Simulation summary

Task: estimate the PBEsol on HSE06 geometries result for Cl on O's site next to Mg on Al's site in α-Al2O3 (R-3c) (charge +1, spin 1/2, about C1 symmetry, nucleus: Al with 5 O at 1.77 to 2.02 Å and 1 Cl at 2.26 Å, 2.02 Å from the atom with the most spin) (remark: this charge is never the stable one; the isotropic part lacks core polarization).
Answer: isotropic hyperfine parameter a for ²⁷Al -8.53 MHz and ²⁷Al dipolar hyperfine coupling b (A_∥ = a_iso + 2b) 0.49 MHz

Q: What does r2SCAN on HSE06 geometries give for Ca on Al's site next to Ti on Al's site in wurtzite AlN (P63mc) (charge +1, spin 1/2, about C1 symmetry, nucleus: Al with 4 N at 1.85 to 1.90 Å, 1.9 Å from the atom with the most spin, the lower in isotropic coupling's size of 2 such) (remark: the isotropic part lacks core polarization)?
A: The isotropic hyperfine parameter a for ²⁷Al is -25.5 MHz and the ²⁷Al dipolar hyperfine coupling b (A_∥ = a_iso + 2b) is 0.52 MHz.